First-principles data

compound, space group, theory, result
FeOs2O8, "P-3, No. 147", r²SCAN+rVV10, local magnetic moment on Fe 3.48 Bohr magnetons; local magnetic moment on Os -0.34 Bohr magnetons
Ni3Rh, I4/mmm, r²SCAN, local magnetic moment on Rh 0.86 Bohr magnetons
fluorite neptunium(IV) oxide, -, r²SCAN, local magnetic moment on Np 2.69 Bohr magnetons
Co4NiRhIr2, "P4/mmm, No. 123", r²SCAN, local magnetic moment on Co 2.20 Bohr magnetons; local magnetic moment on Ni 0.86 Bohr magnetons; local magnetic moment on Rh 0.84 Bohr magnetons
ZrNiGe2, P4/nmm, r²SCAN, local magnetic moment on Zr 0.07 Bohr magnetons; local magnetic moment on Ni 0.50 Bohr magnetons
K4Pa3UO12, "Im-3m, No. 229", r²SCAN, local magnetic moment on U 0.91 Bohr magnetons
Fe5Rh4Pd, P4/mmm, r²SCAN, local magnetic moment on Pd 0.32 Bohr magnetons
BaYbAsBr, "R3m, No. 160", r²SCAN+rVV10, local magnetic moment on Yb 0.06 Bohr magnetons
VMn2Fe, "F-43m, No. 216", r²SCAN, local magnetic moment on V -2.11 Bohr magnetons; local magnetic moment on Fe 2.81 Bohr magnetons
(CH3NH3)2NaRuBr6, C2/m, r²SCAN+rVV10, local magnetic moment on Ru 0.79 Bohr magnetons
AgCuHg2F8, "P-1, No. 2", r²SCAN, local magnetic moment on Ag 0.54 Bohr magnetons; local magnetic moment on Cu -0.71 Bohr magnetons
FeZn3, "Pm-3m, No. 221", r²SCAN, local magnetic moment on Fe 2.55 Bohr magnetons; local magnetic moment on Zn -0.06 Bohr magnetons
NbCo4Au, "F-43m, No. 216", r²SCAN, local magnetic moment on Nb -0.64 Bohr magnetons; local magnetic moment on Co 1.81 Bohr magnetons; local magnetic moment on Au -0.04 Bohr magnetons
Cr3S4-type FeTi2S4, "C2/m, No. 12", r²SCAN, local magnetic moment on Fe 3.05 Bohr magnetons; local magnetic moment on Ti -0.45 Bohr magnetons
Ni8Ir2Zn, "C2/m, No. 12", r²SCAN, local magnetic moment on Ir 0.57 Bohr magnetons; local magnetic moment on Zn -0.03 Bohr magnetons
Zr3Co8Ir, "R3m, No. 160", r²SCAN, local magnetic moment on Ir 0.47 Bohr magnetons
SrCuF6, "R-3m, No. 166", r²SCAN, local magnetic moment on Cu 0.66 Bohr magnetons; local magnetic moment on F 0.05 Bohr magnetons
MnFePd14, P4/mmm, r²SCAN, local magnetic moment on Mn 4.16 Bohr magnetons; local magnetic moment on Fe 3.60 Bohr magnetons
Cs4VS4, "P4_2/nmc, No. 137", r²SCAN+rVV10, local magnetic moment on V 0.88 Bohr magnetons
Rb2PuS3, "C2/m, No. 12", r²SCAN+rVV10, local magnetic moment on Pu 4.07 Bohr magnetons
MnFePt2, "P4/mmm, No. 123", r²SCAN, local magnetic moment on Pt 0.24 Bohr magnetons
CsPa2Br8, "P-1, No. 2", r²SCAN+rVV10, local magnetic moment on Pa 1.19 Bohr magnetons
CaRh2PdB, "P4/mmm, No. 123", r²SCAN, local magnetic moment on Rh 0.20 Bohr magnetons; local magnetic moment on Pd 0.11 Bohr magnetons
Mg4TiPt5, "P4/mmm, No. 123", r²SCAN, local magnetic moment on Ti 0.53 Bohr magnetons